DFT results

Compound	Symmetry	Method	Result
Fe3Al2B2	#65	DFT (r2SCAN)	volume per atom 10 Å³/atom
ScNbSi(001) slab	#62	DFT (r2SCAN)	WF 3.6 eV
Zr2NiAl3(01-15) slab	#166	DFT (r2SCAN)	surface energy per unit area 2.0 J/m²
C14 HfAl2	-	DFT (r2SCAN)	vF (rms) 3.13 10⁵ m/s; plasma frequency along the a axis 2.06 eV; unscreened plasma frequency along b 2.06 eV; plasma frequency along the c axis 2.29 eV